Calculated properties

compound, symmetry, functional, remark, energy of formation [eV per atom]
Hg3SSe2, C2/c, rev-vdW-DF2, doubtful: it includes the strain energy of another functional's geometry, -0.13